## Zn2Pt4Hf3 (#12)
r²SCAN results
ε″ (interband, 3 eV): 11
ε″ (interband, 5 eV): 13

## Pt3Co (#123)
r²SCAN results
ε″ (interband, 0.5 eV): 95
ε″ (interband, 0.75 eV): 75
ε″ (interband, 1 eV): 52
ε″ (interband, 1.25 eV): 40
ε″ (interband, 1.5 eV): 32
ε″ (interband, 2 eV): 24

## Ni2HfY (#123)
r²SCAN results
ε″ (interband, 0.5 eV): 44
ε″ (interband, 0.75 eV): 27
ε″ (interband, 1 eV): 22
ε″ (interband, 1.25 eV): 24
ε″ (interband, 1.5 eV): 13
ε″ (interband, 2 eV): 10

## Ga4Au5Ca2 (#69)
r²SCAN results
ε″ (interband, 3 eV): 8.3
ε″ (interband, 5 eV): 5.6